Calculated properties

| crystal | symmetry | case | functional | remark | result |
|---|---|---|---|---|---|
| amorphous Ga-Zn-O with Ga:Zn = 5:1 | - | O atom (bonded to 3 Ga; 3.90 Å from the defect) at an O vacancy holding two H (charge +2; as one H on metal and a hydroxyl; the missing O was bonded to 2 Ga and 1 Zn; nearest metals Ga at 1.8 Å, Ga at 2.1 Å, Zn at 2.5 Å, Ga at 2.9 Å and Ga at 3.1 Å) | r2SCAN meta-GGA | not checked against measurements; a learned potential made the glass; without the cell's charged background, about 0.2 eV higher per unit of positive charge; with the core hole its sign may differ | O 1s binding energy shift without final-state effects, relative to the O average in the defect-free film 0.20 eV; initial-state chemical shift of the O 1s XPS binding energy from the same atom's defect-free value 0.00 eV |
| one W adatom on the Cu(100) surface biaxially compressed by 3% | - | - | transition-state theory on r2SCAN+rVV10 | not checked against measurements; the adatom is metastable, as it's lower once it enters or rearranges the surface; functionals disagree on its spin | k$_{hop}$ per path along the easiest direction (T = 25 °C) 150 s⁻¹; k$_{hop}$ per path along the easiest direction (T = 100 °C) 17000 s⁻¹; k$_{hop}$ per path along the easiest direction (T = 250 °C) 3.7e+06 s⁻¹; k$_{hop}$ per path along the easiest direction (T = 400 °C) 7.2e+07 s⁻¹ |
| clean iridium (111) surface | - | ordered monolayer of the carboxylic acid C12H24O2 (R-COOH → RCOO* + ½ H2, R = undecyl), molecules packed at 4.49 per nm², 2 to a cell | BEEF-vdW on rev-vdW-DF2 geometries | not checked against measurements | Φ$_{bare}$ 5.72 eV |
| the gas-phase abstraction Sc(N(CH3)2)3 + NH2 → Sc(CH3NCH2)(N(CH3)2)2 + NH3 | - | - | transition-state theory with Eckart tunneling on ωB97M-V//ωB97X-D3(BJ) | not checked against measurements; in ωB97M-V at 300 °C it's limited by collisions, so only an upper bound; overstated, as the saddle lies below the reactants | common logarithm of the high-pressure limiting rate coefficient in cm³ molecule⁻¹ s⁻¹ at 100 °C -9.2; common logarithm of the high-pressure limiting rate coefficient in cm³ molecule⁻¹ s⁻¹ at 200 °C -9.2; common logarithm of the high-pressure limiting rate coefficient in cm³ molecule⁻¹ s⁻¹ at 300 °C -9.1; common logarithm of the high-pressure limiting rate coefficient in cm³ molecule⁻¹ s⁻¹ at 400 °C -9.1 |
| monoclinic HfO2 | P21/c | Ca on Hf's site next to N on O's site, charge -2, spin 1/2, on the O site with 4 Hf at a mean 2.20 Å, about C1 symmetry, nucleus: Hf with 6 O at 2.08 to 2.24 Å and 1 N at 2.19 Å, 2.19 Å from the atom with the most spin | DD-PBE0 on HSE06 geometries | the isotropic part lacks core polarization | ¹⁷⁷Hf Fermi contact hyperfine interaction -20.3 MHz; ¹⁷⁷Hf anisotropic hyperfine parameter b (A∥ = a + 2b) -0.94 MHz |
| α-cristobalite SiO$_{2}$(101) surface with 4.9 single silanol groups/nm² | - | reaction O-GeH3* + NH3 → O-GeH2(NH2)* + H2 (co-reactant's ligand exchange; following O-H* + Ge2H6 → O-GeH3* + GeH4; the grafted Ge is bonded to one O of the surface; GeH3 = germyl), lateral cell size 1.63 nm² | transition-state theory on RPBE//r2SCAN+rVV10 | r2SCAN+rVV10 missed its lab check on barriers | decadic logarithm of the unimolecular rate constant (s⁻¹) for reaction of the adsorbed complex at 300 °C -6.9; decadic logarithm of the unimolecular rate constant (s⁻¹) for reaction of the adsorbed complex at 400 °C -4.4 |
| clean rutile TiO$_{2}$(110) | - | ordered monolayer of the carboxylic acid C12H24O2 (R-COOH → RCOO* + H*, R = undecyl, H* on a surface anion), molecules packed at 5.23 per nm², 2 to a cell | rev-vdW-DF2 | this kind of calculation missed its lab check; sensitive to the slab's thickness; such changes were mostly too negative; not every molecule is bonded to the surface; protons moved, so the layer isn't quite the equation's product | WF shift vs. uncoated substrate (flat-band vacuum-level step) -2.05 eV |
| Ru (ruthenium metal) | P6$_{3}$/mmc, #194 | interstitial oxygen atom paired with a substitutional sulfur atom on the ruthenium site, 96-site cell, 3.34 Å separation, no common host neighbours, O with 4 Ru neighbours | r2SCAN meta-GGA | - | distance of the sulfur atom from its nominal lattice position 0.51 Å |
| TS3, acid (H$_{3}$O⁺) hydrolysis of the Si-O bond of Si(OSiH$_{3}$)F$_{2}$-OSiH$_{3}$ (SiO$_{2}$ cluster), aq. | - | 6 further explicit waters, etchant at 1 mol/L, associative path; at this point: H transfer | ωB97M-V/SMD//B3LYP-D4 | - | Wiberg bond index of the Si–O bond to the leaving group 0.45; intrinsic atomic orbital partial charge on the central silicon atom 1.96 e; q$_{IAO}$(leaving O) -0.89 e |
| β-ZrF$_{4}$(100) with one additional formula unit of ZrF$_{4}$ | - | reaction Zr* + 4 F* + 4 Ga(NMe2)3(g) → Zr(NMe2)4(g) + 4 GaF(NMe2)2(g) at the added Zr atom (originally bonded to 6 F), A = 1.54 nm² per surface cell | ωB97M-V//r2SCAN+rVV10 | r2SCAN+rVV10 missed its lab check on which materials etch | overall reaction energy per atom removed 4.18 eV |
| SiF$_{2}$CH$_{3}$* → CH$_{3}$* + SiF$_{2}$* on the Si/Ti-terminated C54-TiSi$_{2}$(131) surface, indexed with a < b < c | - | - | r2SCAN+rVV10//rev-vdW-DF2 | not checked against measurements | reaction energy with each species adsorbed separately 0.21 eV |
| ordered Hf$_{0.5}$Zr$_{0.5}$O$_{2}$ | Pc, #7 | N$_{\mathrm{O}}$-Y$_{\mathrm{Zr}}$, polar orthorhombic phase, Hf and Zr in alternate (001) planes, charge +1, spin 1/2, on the O site with 2 Hf and 1 Zr at a mean 2.11 Å, about C1 symmetry, nucleus: O with 2 Zr at 2.04 to 2.12 Å and 1 Hf at 2.20 Å, 2.61 Å from the atom with the most spin | DD-PBE0 on HSE06 geometries | - | isotropic ¹⁷O hyperfine constant A$_{iso}$ -6.08 MHz; ¹⁷O anisotropic HFCC A$_{aniso}$ (A∥ = A$_{iso}$ + 2A_aniso) -4.87 MHz; ¹⁷O nuclear quadrupole coupling e²Qq/h 1.41 MHz; N↑ − N↓ in the atom's Voronoi cell 0.028 electrons |
| neutral hydrolysis of the Si–O bond in the Al silicate model cluster SiF$_{3}$-OAl(OH)$_{2}$(H$_{2}$O) in water | - | associative route in pure H₂O, 3 explicit waters in addition to the reactants | B3LYP-D4/C-PCM | this method missed its lab check; the metal has fewer neighbors than in many solids, so may react far more easily than its film; the metal may hold too few waters; forms with a further bridge, which can be much lower, were left out | free energy rise between the two structures that determine the ωB97M-V barrier (25 °C) 47.8 kJ mol⁻¹ |
| amorphous In-Ga-Zn-O (In:Ga:Zn = 1:1:2) | - | O atom (bonded to 2 Ga and 1 Zn; 3.48 Å from the defect) at interstitial H (charge -1; as a hydroxyl; nearest metals Ga at 2.3 Å, Zn at 2.4 Å, In at 3.0 Å, Ga at 3.1 Å and In at 3.1 Å) | r2SCAN meta-GGA | not checked against measurements; a learned potential made the glass; it may ionize in a larger cell; metals trap two of the electrons, and in HSE06 such forms are almost never as stable as charge +1; without the cell's charged background, about 0.2 eV higher per unit of positive charge; with the core hole its sign may differ | O 1s binding energy shift without final-state effects, relative to the O average in the defect-free film 0.21 eV; initial-state chemical shift of the O 1s XPS binding energy from the same atom's defect-free value -0.13 eV |
| CH$_{2}$CHCC on Rh(100) | - | - | rev-vdW-DF2 | - | d$_{min}$(C–Rh), adsorbate C to surface Rh 2.00 Å; longest C-C bond length in the adsorbate 1.46 Å; largest C-H bond length inside the adsorbate 1.11 Å |
| the reaction Si2H6* + F* → SiH3SiH2* + HF* on Si-terminated HfSi(210) (axes b < c < a) | - | - | r2SCAN+rVV10//rev-vdW-DF2 | the same calculation in rev-vdW-DF2 missed its lab check; an adsorbate has partly split; only an estimate, as no saddle converged | activation barrier from reactants adsorbed at infinite separation 1.63 eV |
| non-crystalline La$_{2}$Si$_{2}$O$_{7}$ | - | reaction Si-O + HCl → Si-Cl + H-O of one molecule with one Si-O bond, one reaction site chosen for a low transition state: 1.6 Å bond, attacked Si 4-fold coordinated by O, leaving O linked to 1 Si and 2 La, making angles of 95° and 116° with the bond | r2SCAN+rVV10 | a learned potential made the glass | calculated Γ-point band gap of the cell before the molecule is introduced 4.90 eV |
| reaction Ru(dmbd)* → Ru(CH3C(CH)C(CH2)CH3)* + H* on Ru/Si-terminated CsCl-type RuSi(110) precovered with 14.4 Si per nm² | - | 0.97 nm² cell, dmbd: 2,3-dimethylbutadiene | optB88-vdW//rev-vdW-DF2 | the same calculation in rev-vdW-DF2 missed its lab check on clean surfaces' barriers; the barrier may be too high, as the path starts above the reactants' lowest state; the surface itself rearranges; the layer rearranges into a higher form than its reference, and a lower one may exist; the barrier may be too low, as DFT didn't follow the whole path; it binds differently on the clean surface | coverage-induced shift of the transition-state energy from its clean-surface value, both relative to the gas phase -0.39 eV |
| lone Au adatom on biaxially stretched graphene (3% tensile strain) | - | - | transition-state theory on r2SCAN+rVV10 | this method missed its lab check on barriers; only a scale, as the barrier is under 3 kT | k$_{hop}$ per path along the easiest direction (T = 25 °C) 1.7e+11 s⁻¹; k$_{hop}$ per path along the easiest direction (T = 100 °C) 2.2e+11 s⁻¹; k$_{hop}$ per path along the easiest direction (T = 250 °C) 3e+11 s⁻¹; k$_{hop}$ per path along the easiest direction (T = 400 °C) 3.5e+11 s⁻¹ |
| Si(100)-(2×1):Br with one Br per dimer Si atom | - | one impact of a neutral 25 eV Kr atom, polar angle 0°, aim 0.1 Å from highest Si, trajectory clearing Br at 2.1 Å above the top by 0.77 Å and Si at the top by 0.10 Å, T$_{slab}$ = 0 K | r2SCAN molecular dynamics | not checked against measurements; one trajectory, not a mean | N$_{broken}$, slab bonds still broken between remaining atoms after relaxing 3; N$_{new}$, new bonds in the slab between remaining atoms after relaxing 5 |
| cubic Sc2O3 | Ia-3 | interstitial Ru | r2SCAN meta-GGA | this charge state isn't settled | ruthenium Bader net charge at a total defect charge of +5 1.94 e |
| amorphous In-Ga-O with In:Ga = 1:2 | - | In atom (bonded to 6 O; to 5 O without the defect; 3.37 Å from the defect) at an O vacancy (charge +2; the missing O was bonded to 3 Ga; nearest metals Ga at 2.1 Å, Ga at 2.4 Å, Ga at 2.5 Å, In at 3.2 Å and Ga at 3.3 Å) | HSE06 on r2SCAN geometries | such values missed their lab check, which had only other elements; a learned potential made the glass | C_Q(¹¹⁵In) -121 MHz |
| zinc-blende InP | F-43m | Mg on In's site, charge -1 | PBEsol (partly with r2SCAN force constants) + T-matrix | not checked against measurements; the defect's scattering is probably a little low; a charged defect's resonance can depend on the cell's size; the change in the bonds probably reaches beyond the atoms calculated | lowest frequency of resonant phonon scattering, identified from phase shifts, sharp or broad 2.8 THz |
| F diffusion along the Ir(111)/Ti-terminated TiN(111) coincidence interface | - | near-coincidence 16:13 cell, rotated through 13.9°, TiN layer under 0.8% and 0.8% in-plane strain | DFT (PBEsol) | the same calculation in r2SCAN missed its lab check; an idealized interface | energy of F in the substitutional position above its ground-state configuration there 0.23 eV; excess energy of F on an interstitial site over the most favorable F configuration there 0.00 eV |